DFT results

r2SCAN predicts that the C54 TiSi2(001) / 4 atomic planes of Mo2N (fcc metal with ordered N in half of its octahedral holes)(001) / C54 TiSi2(001) junction (listed from the bottom up, matched at 7:8:7 surface cells, strained by up to 2%, each crystal's close-packed rows turned from the last one's by 14° then 14°, with a the shortest axis and c the longest) (remark: an idealized interface) has a net Bader charge of the lower TiSi₂ layer normalised by area of 0.9 e/nm², a net charge per unit area of the Mo₂N from Bader analysis of -1.8 e/nm² and a net Bader charge per unit area on the top TiSi₂ of 0.9 e/nm².
r2SCAN gives the C54 TiSi2(001) / 4 atomic planes of bcc W(110) / C54 TiSi2(001) junction (listed from the bottom up, matched at 4:11:4 surface cells, strained by up to 2.2%, each crystal's close-packed rows turned from the last one's by 13° then 13°, with a the shortest axis and c the longest) (remark: an idealized interface) a net Bader charge of the lower TiSi₂ layer normalised by area of 0.1 e/nm², a σ_Bader(W) of -0.2 e/nm² and a net Bader charge per unit area on the top TiSi₂ of 0.1 e/nm².
r2SCAN predicts that the C54 TiSi2(001) / about 10 Å of melt-quenched TaN / C54 TiSi2(001) junction (the lowest in energy of 3 small samples, listed from the bottom up, close-packed rows parallel, with a the shortest axis and c the longest) (remark: a learned potential made the glass) has a net Bader charge of the lower TiSi₂ layer normalised by area of -0.6 e/nm², a net charge per unit area of the TaN from Bader analysis of 1.7 e/nm² and a net Bader charge per unit area on the top TiSi₂ of -1.1 e/nm².